First-principles data

When TlMnF3 in Pm-3m (-1% uniaxial strain along [001]) is calculated with GGA-PBEsol (remark: doubtful), the hole effective mass (harmonic mean over directions) is 2.842 mₑ. When trigonal MgPb$_{3}$Sn$_{2}$S$_{6}$ in P3m1, trigonal (-1.5% biaxial strain parallel to (0001)) is calculated with SevenNet-0 (machine-learned potential), the mean atomic volume is 24 Å^3/atom. When tetragonal Zr$_{2}$CoPtCu$_{2}$In$_{2}$ in P-4m2, tetragonal is calculated with GGA-PBEsol, the transverse wave speed c$_{T}$ in a polycrystalline solid is 2.133 km/s and the Debye temperature from elastic wave velocities is 283.0 K. When monoclinic bromine in C2/m, monoclinic (pressure: 4 GPa) is calculated with r2SCAN+D3(BJ), the a is 6.479 angstrom, the lattice parameter b is 3.650 angstrom, the c-axis length is 4.965 angstrom, the density is 4.919 g/cc, the nearest-neighbor distance averaged over all atoms is 2.339 angstrom and the shortest Br–neighbor distance in the first coordination shell is 2.339 angstrom. In experiments on Br2 (orthorhombic, Cmce) at ambient pressure, the density is 4.1 g/cm³. When cubic TiPtPb in F-43m, cubic (lattice fixed to that of HfPtPb) is calculated with AM05, the compression modulus is 97 GPa. We ran r²SCAN on Sc5SbBi4 in Immm and found that its a is 4.233 angstrom, its lattice parameter b is 5.989 angstrom, its c-axis length is 21.20 angstrom, its density is 7.309 g/cc and its nearest-neighbor distance averaged over all atoms is 2.983 angstrom. We ran rev-vdW-DF2 on S in Pnnm (at 1.5 GPa) and found that its hole effective mass (harmonic mean over directions) is 1.278 mₑ. We ran MVS on rhombohedral TiNb$_{3}$CN$_{3}$ in R3m, rhombohedral (-4.5% biaxial strain parallel to (10-10)) and found that its calculated band-gap energy is 0.0 eV. When monoclinic Sn$_{2}$BiScSe$_{2}$S$_{3}$ in Cm, monoclinic (+3.6% biaxial strain parallel to (001)) is calculated with HSE, the maximum first-shell bond length around scandium is 2.977 angstrom. When monoclinic Nb$_{2}$Co$_{7}$ in C2/m, monoclinic (-1.6% biaxial strain parallel to (100)) is calculated with PBEsol+DMFT, the max. long-lived d moment (PM state) is 0.398 μB, the largest instantaneous d-shell moment m$_{inst}$ is 1.745 μB and the effective mass enhancement is 1.575. We ran HSE on Pd3Sn in Fm-3m (remark: doubtful: it includes the strain energy of another functional's geometry) and found that its formation energy per atom is -0.6 eV atom⁻¹. We ran r²SCAN on tetragonal FeBiO$_{4}$ in I4$_{1}$md, tetragonal (remark: doubtful: two programs disagree under PBEsol) and found that its density of electronic states g(E) within roughly 0.4 eV on either side of the Fermi level is 0.160 states/eV per atom and its spin polarization near the Fermi level is -10.15 %.